Calculated properties

[rev-vdW-DF2 with HSE06 band edges] WO3 (space group P21/c), Ta on W's site, with the pure elements as reservoirs (remark: not checked against measurements): ΔHf (EF = E_VBM + Eg/2) = -0.84 eV, lowest-formation-energy charge state at midgap = -1 e
[r2SCAN with HSE06 band edges] corundum-type Ga2O3, lithium interstitial (Li_{i}), with the pure elements as reservoirs (remark: a lower state may be missing; not checked against measurements): ΔHf (EF = E_VBM + Eg/2) = -1.87 eV, lowest-formation-energy charge state at midgap = 1 e
[r2SCAN with HSE06 band edges] alpha-Si3N4, vanadium dopant on a silicon site, on the 6c site with 4 N neighbours at a mean 1.74 Å, with the pure elements as reservoirs (remark: not checked against measurements): ΔHf (EF = E_VBM + Eg/2) = 1.56 eV, lowest-formation-energy charge state at midgap = 0.00 e
[r2SCAN with HSE06 band edges] YAl3N4 (space group Cm), fluorine dopant on a nitrogen site (FN), an ordered alloy, on the 2a site with 4 Al neighbours at a mean 2.02 Å, with the pure elements as reservoirs (remark: not checked against measurements): ΔHf (EF = E_VBM + Eg/2) = -2.90 eV, lowest-formation-energy charge state at midgap = 2 e
[rev-vdW-DF2 with HSE06 band edges] GaAl7N8 (space group Cm), molybdenum dopant on a gallium site (MoGa), an ordered alloy, with the pure elements as reservoirs (remark: not checked against measurements): ΔHf (EF = E_VBM + Eg/2) = 2.88 eV, lowest-formation-energy charge state at midgap = 1 e
[r2SCAN with HSE06 band edges] 4H-SiC (space group P63mc), aluminum dopant on a silicon site (AlSi), on the 2b site with 4 C neighbours at a mean 1.89 Å, with the pure elements as reservoirs (remark: not checked against measurements): ΔHf (EF = E_VBM + Eg/2) = 0.78 eV, lowest-formation-energy charge state at midgap = -1 e
[HSE] AlAs, strontium dopant on an aluminum site (SrAl), with the pure elements as reservoirs (remark: not checked against measurements): ΔHf (EF = E_VBM + Eg/2) = 1.47 eV, lowest-formation-energy charge state at midgap = -1 e, E_f(q = 0, EF = E_VBM) = 1.72 eV, E_f(q = -1, EF = E_VBM) = 2.51 eV
[rev-vdW-DF2 with HSE06 band edges] GaAs, titanium dopant on a gallium site (TiGa), with the pure elements as reservoirs (remark: not checked against measurements): ΔHf (EF = E_VBM + Eg/2) = 0.72 eV, lowest-formation-energy charge state at midgap = 1 e
[rev-vdW-DF2 with HSE06 band edges] inverse spinel Zn2SnO4 (space group P4122), aluminum interstitial (Al_{i}), with the pure elements as reservoirs (remark: a lower state may be missing; the guest may have taken a host atom's site; not checked against measurements): ΔHf (EF = E_VBM + Eg/2) = -4.77 eV, lowest-formation-energy charge state at midgap = 3 e
[r2SCAN with HSE06 band edges] anatase TiO2 (space group I41/amd), fluorine dopant on an oxygen site (FO), with the pure elements as reservoirs (remark: not checked against measurements): ΔHf (EF = E_VBM + Eg/2) = -2.07 eV, lowest-formation-energy charge state at midgap = 1 e
[rev-vdW-DF2 with HSE06 band edges] GaSb, fluorine interstitial (F_{i}), with the pure elements as reservoirs (remark: an unsure finite-size correction; a lower state may be missing; not checked against measurements): ΔHf (EF = E_VBM + Eg/2) = -2.48 eV, lowest-formation-energy charge state at midgap = -1 e
[HSE] α-quartz SiO2 (space group P3221), Fe on Si's site, with the pure elements as reservoirs (remark: a hybrid suits this metal reservoir poorly; not checked against measurements): ΔHf (EF = E_VBM + Eg/2) = 4.81 eV, lowest-formation-energy charge state at midgap = -1 e, E_f(q = +1, EF = E_VBM) = 5.93 eV, E_f(q = 0, EF = E_VBM) = 6.42 eV, E_f(q = -1, EF = E_VBM) = 8.71 eV, E_f(q = -2, EF = E_VBM) = 15.73 eV